Simulation summary

Compound; System; Theory; Remark; Upper limit of the stable charge-state range [e]
stibnite Sb2S3; chromium-on-antimony substitution (CrSb), on the 4c site with 5 S neighbours at a mean 2.70 Å; HSE; this method missed its lab check; 0.00